Crystal & Symmetry & Case & Method & Result \\
\hline
rhombohedral strontium digermanide (SrGe$_{2}$) & R$\bar{3}$m & (11$\bar{2}$0)-oriented surface, 4.1 Å film & r2SCAN & surface energy per unit area 0.64 J m⁻² \\
Ba3TiFe2O9 & P-3m1 & - & r2SCAN & highest spin magnetic moment among all atomic sites 3.449 μB \\
cubic Sb$_{4}$SiS$_{8}$ & F$\bar{4}$3m & - & MACE-MPA-0 (machine-learned potential) & elastic stiffness constant C$_{11}$ 21.05 GPa; elastic stiffness constant C$_{12}$ 33.19 GPa; elastic stiffness constant C$_{44}$ 1.61 GPa; highest Γ-point phonon frequency of the simulation cell 324.4 1/cm \\
cubic dipalladium silicide (Pd$_{2}$Si) & Fm$\bar{3}$m & substitutional Ga impurity at the Si site (Ga$_{\mathrm{Si}}$), 1 in 8 & MS-B86bl & energy of substitution 0.07 eV \\